DFT results

r²SCAN+rVV10 predicts that Ag_6 supported on the 0.5 ML (2×1) phase of O chemisorbed in the threefold hollows of W(110) (lowest-energy 3D or upright configuration) has a shortest Ag-Ag bond length in the cluster of 2.68 angstrom, a distance to the nearest surface O atom of 2.45 angstrom, a sum of the Bader charges of the cluster atoms of -0.05 e, a cluster net spin magnetic moment from Hirshfeld analysis of 0.0 μ_B and an E_adh (vs. isolated cluster at its as-adsorbed geometry, positive if bound) of 8.08 eV.

r²SCAN+rVV10 predicts that an adsorbed silver cluster of 5 atoms on single-layer MoSe2 (most stable flat-lying geometry) (remark: the program warned about an electronic state; the flat form isn't level) has a shortest Ag-Ag bond length in the cluster of 2.67 angstrom, a distance to the nearest surface Se atom of 2.71 angstrom, a sum of the Bader charges of the cluster atoms of 0.38 e, a cluster net spin magnetic moment from Hirshfeld analysis of 0.5 μ_B and an E_adh (vs. isolated cluster at its as-adsorbed geometry, positive if bound) of 2.20 eV.